Calculations on HgNO3 [P2_1] with r2SCAN+rVV10 yield an energy above hull of 25 meV/atom, a cohesive energy of 3.19 eV/atom, a density of 5.97 g/cm³ and a formation energy with spin-orbit coupling of -0.370 eV/atom.